Computed values

* Ti2Ag2CoCuAl2 (P-4m2): r2SCAN net magnetic moment μ 0.14 μB/atom
* U4ReOsAl6 (P-3m1), +3% uniaxial strain along [0001]: PBEsol net magnetic moment μ 0.67 μB/atom
* EuNi4Sb2 (I4/mcm): r2SCAN net magnetic moment μ 1.01 μB/atom
* AgCo4 (I4/m): BEEF-vdW net magnetic moment μ 1.32 μB/atom